crystal	symmetry	theory	harmonic average of the effective mass of holes over crystal directions [m_e]
Be2SbN3	Cmc21	LDA	0.580